DFT results

ordered Ta₀.₅Nb₀.₅Co₂ [F-43m]
functional: PET-OMat-S (machine-learned potential)
polycrystalline shear modulus in the Voigt-Reuss-Hill approximation: 114.6 GPa
modulus of elasticity (Hill average): 290.7 GPa
elastic stiffness c11: 336.5 GPa
elastic stiffness c12: 146.2 GPa
elastic stiffness c44: 129.7 GPa

Ag2CuAl [C2/c]
functional: EAM (force field)
polycrystalline shear modulus in the Voigt-Reuss-Hill approximation: 38.86 GPa
modulus of elasticity (Hill average): 105.4 GPa
highest phonon frequency at q = 0 for the cell used in the calculation: 282.4 1/cm
νH: 0.356
longitudinal wave velocity of the polycrystalline aggregate: 4.649 km s⁻¹
aggregate shear-wave velocity VS: 2.197 km s⁻¹

half-Heusler LuNiBi
functional: GGA-PBE
polycrystalline shear modulus in the Voigt-Reuss-Hill approximation: 48.23 GPa
modulus of elasticity (Hill average): 120.8 GPa
elastic stiffness c11: 157.4 GPa
elastic stiffness c12: 43.26 GPa
elastic stiffness c44: 43.11 GPa
νH: 0.252

scandium orthotantalate [P-1]
functional: GGA-PBEsol
polycrystalline shear modulus in the Voigt-Reuss-Hill approximation: 96.67 GPa
modulus of elasticity (Hill average): 247.6 GPa
νH: 0.280
longitudinal wave velocity of the polycrystalline aggregate: 6.535 km s⁻¹
aggregate shear-wave velocity VS: 3.611 km s⁻¹

TaNb7N8 [Fmm2]
functional: PET-MAD-S 1.6 (machine-learned potential)
polycrystalline shear modulus in the Voigt-Reuss-Hill approximation: 201.5 GPa
modulus of elasticity (Hill average): 481.9 GPa

ordered SnS₀.₇₅Se₁.₂₅ [Cm]
functional: PET-OMAD-S+D3(BJ) (machine-learned potential)
polycrystalline shear modulus in the Voigt-Reuss-Hill approximation: 22.11 GPa
modulus of elasticity (Hill average): 56.50 GPa
νH: 0.278

ordered InTe₀.₅Se₀.₂₅S₀.₂₅ [P3m1]
functional: PET-OMat-S+D3(BJ) (machine-learned potential)
polycrystalline shear modulus in the Voigt-Reuss-Hill approximation: 14.24 GPa
modulus of elasticity (Hill average): 36.55 GPa
elastic stiffness c11: 57.45 GPa
elastic stiffness c12: 22.19 GPa
elastic stiffness c13: 14.82 GPa
elastic stiffness c33: 40.31 GPa

Cd4ZnS2Te3 [R3m]
functional: PET-OMat-S (machine-learned potential)
polycrystalline shear modulus in the Voigt-Reuss-Hill approximation: 15.61 GPa
modulus of elasticity (Hill average): 41.60 GPa
νH: 0.333
longitudinal wave velocity of the polycrystalline aggregate: 3.459 km s⁻¹
aggregate shear-wave velocity VS: 1.732 km s⁻¹
Debye temperature derived from elastic moduli: 184.7 K

Cd2SSe [P-4m2]
functional: CHGNet 0.3.0 (machine-learned potential)
polycrystalline shear modulus in the Voigt-Reuss-Hill approximation: 7.72 GPa
modulus of elasticity (Hill average): 21.98 GPa
elastic stiffness c11: 54.93 GPa
elastic stiffness c12: 41.14 GPa
elastic stiffness c13: 47.12 GPa
elastic stiffness c33: 54.58 GPa

LuNbC2 [R-3m]
functional: MACE-MPA-0 (machine-learned potential)
polycrystalline shear modulus in the Voigt-Reuss-Hill approximation: 136.7 GPa
modulus of elasticity (Hill average): 339.6 GPa
elastic stiffness c11: 412.0 GPa
elastic stiffness c12: 121.0 GPa
elastic stiffness c13: 146.1 GPa
elastic stiffness c33: 334.6 GPa

KYS₂ [R-3m]
functional: GGA-PBE
polycrystalline shear modulus in the Voigt-Reuss-Hill approximation: 27.87 GPa
modulus of elasticity (Hill average): 68.87 GPa
elastic stiffness c11: 90.72 GPa
elastic stiffness c12: 24.37 GPa
elastic stiffness c13: 22.56 GPa

Sc2SeTe2 [R3m]
functional: PET-OMAD-S+D3(BJ) (machine-learned potential)
polycrystalline shear modulus in the Voigt-Reuss-Hill approximation: 26.81 GPa
modulus of elasticity (Hill average): 66.50 GPa
elastic stiffness c11: 90.97 GPa
elastic stiffness c12: 22.69 GPa
elastic stiffness c13: 21.79 GPa
elastic stiffness c33: 72.09 GPa

Ga₄Al₂P₃Sb₃ [Pm]
functional: PET-OMat-S (machine-learned potential)
polycrystalline shear modulus in the Voigt-Reuss-Hill approximation: 33.76 GPa
modulus of elasticity (Hill average): 84.54 GPa
νH: 0.252
empirically predicted hardness HV: 5.098 GPa
longitudinal wave velocity of the polycrystalline aggregate: 4.848 km s⁻¹
aggregate shear-wave velocity VS: 2.792 km s⁻¹

ordered Zr₀.₈Ti₀.₂O₂ [R-3m]
functional: SevenNet-l3i5 (machine-learned potential)
polycrystalline shear modulus in the Voigt-Reuss-Hill approximation: 85.52 GPa
modulus of elasticity (Hill average): 228.8 GPa
elastic stiffness c11: 341.4 GPa
elastic stiffness c12: 165.2 GPa
elastic stiffness c13: 197.7 GPa
elastic stiffness c33: 310.1 GPa

In₂Ga₃AlP₆ [Cm]
functional: GFN1-xTB (tight binding)
polycrystalline shear modulus in the Voigt-Reuss-Hill approximation: 34.76 GPa
modulus of elasticity (Hill average): 89.78 GPa

In₂AlSb₃ [P3m1]
functional: SevenNet-l3i5+D3(BJ) (machine-learned potential)
polycrystalline shear modulus in the Voigt-Reuss-Hill approximation: 13.18 GPa
modulus of elasticity (Hill average): 35.99 GPa
elastic stiffness c11: 64.80 GPa
elastic stiffness c12: 36.26 GPa
elastic stiffness c13: 32.41 GPa
elastic stiffness c33: 67.14 GPa